Computed values

Sr$_2$Bi$_2$O$_2$Se$_3$ [C2/m], at 6 GPa | HSE | theoretical band-gap energy: 1.38 eV
BaFePtO6 [P-31c], no spin | LDA | theoretical band-gap energy: 0.00 eV